Relaxed structures from a DFT study of O on N's site next to Sn on Ga's site in GaN (P63mc)

They can include metastable forms, forms that only their symmetry keeps from distorting, and reference structures, such as a clean host or a free molecule. Many lattices were held, and may come from another functional. Learned potentials proposed many of the starting structures, and made any amorphous part.

A supercell with the defect (35 Ga, 35 N, 1 O and 1 Sn atoms), relaxed in r2SCAN:
72
Lattice="-7.9599 2.7574 5.1846 7.9599 -2.7574 5.1846 4.7759 8.2721 5.1846" pbc="T T T"
N 0.011 1.84 1.957
Ga -1.587 0.938 2.593
Ga 1.599 0.923 2.581
N 1.59 0.884 4.536
N 4.781 0.927 4.548
N -1.634 1.031 4.534
N 0.026 3.649 4.545
N -3.199 3.7 4.547
N 3.169 3.663 4.523
N 6.404 -1.828 4.588
Ga 4.827 -0.903 5.208
Ga 0.008 1.829 5.187
Ga 3.184 1.83 5.175
Ga 6.37 1.843 5.186
Ga -3.222 1.873 5.198
Ga -1.569 4.535 5.198
Ga 1.592 4.584 5.191
Ga 4.76 4.569 5.153
Ga 3.186 7.355 5.188
N -0.007 1.834 7.139
N 3.178 1.83 7.127
N 6.37 1.832 7.137
N -3.192 1.856 7.147
N 4.763 4.548 7.089
N -4.776 4.613 7.13
N -1.589 4.585 7.148
N 1.587 4.588 7.14
N -0.002 7.356 7.131
N 6.404 7.38 7.089
N 4.778 -0.913 7.15
N 7.932 4.603 7.152
N 3.204 7.342 7.172
Ga 4.842 6.395 7.634
Ga 1.587 0.915 7.759
Ga 4.776 0.925 7.783
Ga 7.961 0.918 7.78
Ga -1.609 0.962 7.827
Ga -3.19 3.689 7.783
Ga 0 3.671 7.786
Ga 3.175 3.67 7.763
Ga 6.356 3.668 7.798
Ga 9.504 3.678 7.826
Ga -4.783 6.449 7.759
Ga -1.587 6.432 7.767
Ga 1.577 6.428 7.769
Ga 7.962 6.439 7.8
Ga 0.005 9.187 7.773
O 5.495 6.009 9.363
N 1.605 0.935 9.708
N 6.42 3.573 9.746
N -0.001 3.671 9.735
N 3.184 3.706 9.717
N -1.613 6.428 9.713
N 1.478 6.424 9.716
N 8.072 6.434 9.747
N -3.177 9.186 9.748
N -0.006 9.196 9.721
N 9.557 3.663 9.771
Ga -1.579 10.129 10.338
Ga 0.025 1.843 10.379
Ga 3.183 1.859 10.362
Ga 4.835 4.514 10.351
Ga 1.575 4.603 10.37
Ga 7.963 4.589 10.366
Sn 3.329 7.277 10.367
Ga 6.46 7.326 10.354
Ga -0.053 7.369 10.384
N 1.584 4.612 12.322
N 4.781 4.611 12.3
N 6.357 7.337 12.305
N 3.12 7.391 12.496
Ga 4.758 6.444 12.98

A supercell with the defect (35 Ga, 35 N, 1 O and 1 Sn atoms), relaxed in HSE06:
72
Lattice="-7.9599 2.7574 5.1846 7.9599 -2.7574 5.1846 4.7759 8.2721 5.1846" pbc="T T T"
N 0.011 1.84 1.958
Ga -1.587 0.936 2.592
Ga 1.599 0.923 2.58
N 1.59 0.885 4.536
N 4.781 0.926 4.548
N -1.635 1.031 4.535
N 0.025 3.649 4.546
N -3.199 3.701 4.547
N 3.17 3.664 4.524
N 6.403 -1.828 4.589
Ga 4.824 -0.904 5.207
Ga 0.007 1.829 5.187
Ga 3.184 1.83 5.174
Ga 6.37 1.842 5.185
Ga -3.222 1.874 5.196
Ga -1.57 4.537 5.196
Ga 1.592 4.583 5.19
Ga 4.76 4.569 5.153
Ga 3.187 7.354 5.187
N -0.007 1.833 7.141
N 3.178 1.83 7.127
N 6.37 1.831 7.138
N -3.192 1.856 7.147
N 4.764 4.548 7.09
N -4.776 4.612 7.13
N -1.589 4.586 7.148
N 1.587 4.588 7.141
N -0.002 7.356 7.133
N 6.403 7.379 7.09
N 4.778 -0.914 7.151
N 7.933 4.602 7.152
N 3.206 7.341 7.173
Ga 4.843 6.393 7.637
Ga 1.587 0.916 7.759
Ga 4.776 0.924 7.781
Ga 7.961 0.918 7.78
Ga -1.609 0.961 7.827
Ga -3.189 3.689 7.782
Ga 0.001 3.672 7.786
Ga 3.176 3.67 7.762
Ga 6.357 3.668 7.796
Ga 9.505 3.678 7.825
Ga -4.783 6.448 7.759
Ga -1.586 6.431 7.767
Ga 1.578 6.427 7.769
Ga 7.962 6.438 7.799
Ga 0.005 9.187 7.772
O 5.491 6.012 9.367
N 1.604 0.935 9.709
N 6.42 3.575 9.745
N 0 3.671 9.736
N 3.186 3.706 9.718
N -1.614 6.429 9.714
N 1.478 6.425 9.718
N 8.071 6.434 9.746
N -3.177 9.186 9.746
N -0.006 9.196 9.722
N 9.557 3.663 9.772
Ga 4.836 4.515 10.349
Ga -1.58 10.129 10.338
Ga 0.023 1.843 10.379
Ga 3.183 1.859 10.361
Ga 1.576 4.603 10.37
Ga 7.964 4.588 10.366
Sn 3.32 7.283 10.37
Ga 6.461 7.326 10.352
Ga -0.054 7.368 10.382
N 1.584 4.612 12.323
N 4.78 4.611 12.299
N 6.358 7.338 12.304
N 3.119 7.391 12.495
Ga 4.758 6.444 12.976

A supercell with the defect (35 Ga, 35 N, 1 O and 1 Sn atoms), relaxed in PBEsol:
72
Lattice="-7.9599 2.7574 5.1846 7.9599 -2.7574 5.1846 4.7759 8.2721 5.1846" pbc="T T T"
N 0.011 1.84 1.956
Ga -1.587 0.939 2.591
Ga 1.599 0.923 2.582
N 1.591 0.887 4.536
N 4.781 0.926 4.548
N -1.632 1.04 4.529
N -3.2 3.702 4.547
N 0.027 3.65 4.545
N 3.17 3.664 4.524
N 6.403 -1.829 4.586
Ga 4.826 -0.904 5.206
Ga 0.009 1.831 5.188
Ga 3.185 1.832 5.176
Ga 6.37 1.842 5.187
Ga -3.221 1.874 5.197
Ga -1.569 4.534 5.197
Ga 1.592 4.585 5.19
Ga 4.761 4.569 5.155
Ga 3.186 7.354 5.186
N 4.777 -0.913 7.149
N -0.006 1.834 7.14
N 3.179 1.831 7.127
N 6.37 1.833 7.137
N -3.192 1.855 7.146
N -4.776 4.611 7.131
N -1.589 4.585 7.147
N 1.587 4.588 7.139
N 4.763 4.55 7.092
N -0.003 7.356 7.131
N 6.402 7.378 7.092
N 7.934 4.602 7.151
N 3.202 7.344 7.17
Ga 4.837 6.398 7.636
Ga 1.588 0.917 7.761
Ga 4.776 0.925 7.783
Ga 7.961 0.918 7.78
Ga -1.607 0.96 7.824
Ga -3.189 3.688 7.783
Ga 0.001 3.672 7.787
Ga 3.175 3.671 7.764
Ga 6.357 3.67 7.797
Ga 9.507 3.678 7.822
Ga -4.783 6.447 7.761
Ga -1.586 6.431 7.768
Ga 1.576 6.427 7.768
Ga 7.962 6.438 7.799
Ga 0.006 9.187 7.774
O 5.482 6.015 9.374
N 1.605 0.934 9.709
N 6.419 3.574 9.745
N -0.001 3.67 9.735
N 3.181 3.704 9.718
N -1.614 6.428 9.715
N 1.477 6.419 9.712
N 8.069 6.434 9.746
N -3.176 9.185 9.748
N -0.005 9.195 9.722
N 9.556 3.664 9.77
Ga -1.579 10.128 10.34
Ga 0.024 1.842 10.379
Ga 3.182 1.858 10.363
Ga 4.833 4.507 10.355
Ga 1.574 4.601 10.371
Ga 7.962 4.589 10.366
Sn 3.336 7.278 10.358
Ga 6.464 7.331 10.358
Ga -0.051 7.367 10.383
N 1.584 4.611 12.323
N 4.78 4.609 12.302
N 6.358 7.339 12.307
N 3.125 7.387 12.494
Ga 4.761 6.442 12.98

A supercell with the defect (35 Ga, 35 N, 1 O and 1 Sn atoms), relaxed in RPBE:
72
Lattice="-7.9599 2.7574 5.1846 7.9599 -2.7574 5.1846 4.7759 8.2721 5.1846" pbc="T T T"
N 0.01 1.841 1.957
Ga -1.587 0.938 2.594
Ga 1.598 0.925 2.581
N 1.591 0.887 4.536
N 4.781 0.928 4.548
N -1.631 1.026 4.534
N 0.027 3.647 4.545
N -3.2 3.698 4.548
N 3.168 3.664 4.523
N 6.405 -1.829 4.586
Ga 4.83 -0.901 5.209
Ga 0.008 1.827 5.188
Ga 3.185 1.832 5.176
Ga 6.37 1.844 5.188
Ga -3.22 1.867 5.199
Ga -1.569 4.529 5.2
Ga 1.591 4.585 5.191
Ga 4.761 4.568 5.151
Ga 3.184 7.355 5.185
N -0.007 1.834 7.14
N 3.178 1.831 7.127
N 6.369 1.834 7.138
N -3.194 1.855 7.147
N 4.76 4.549 7.088
N -4.777 4.613 7.131
N -1.59 4.585 7.149
N 1.585 4.589 7.14
N -0.003 7.357 7.131
N 6.402 7.382 7.088
N 4.778 -0.912 7.152
N 7.931 4.604 7.153
N 3.198 7.345 7.17
Ga 4.832 6.4 7.624
Ga 1.587 0.917 7.76
Ga 4.776 0.926 7.784
Ga 7.959 0.919 7.781
Ga -1.608 0.961 7.822
Ga -3.191 3.688 7.783
Ga 0 3.672 7.788
Ga 3.174 3.671 7.763
Ga 6.353 3.672 7.801
Ga 9.505 3.679 7.821
Ga -4.785 6.449 7.761
Ga -1.586 6.431 7.767
Ga 1.576 6.428 7.77
Ga 7.958 6.44 7.803
Ga 0.006 9.187 7.773
O 5.497 6.007 9.359
N 1.606 0.935 9.708
N 6.417 3.569 9.749
N -0.001 3.671 9.736
N 3.18 3.705 9.717
N -1.61 6.429 9.714
N 1.487 6.425 9.716
N -3.177 9.186 9.749
N -0.005 9.194 9.72
N 9.555 3.664 9.769
N 8.073 6.437 9.75
Ga -1.578 10.13 10.336
Ga 0.026 1.843 10.379
Ga 3.184 1.858 10.363
Ga 4.828 4.509 10.358
Ga 1.575 4.604 10.371
Ga 7.959 4.59 10.365
Sn 3.355 7.264 10.355
Ga 6.461 7.333 10.361
Ga -0.048 7.369 10.385
N 1.583 4.612 12.322
N 4.779 4.611 12.304
N 6.356 7.339 12.309
N 3.123 7.388 12.488
Ga 4.758 6.444 12.98
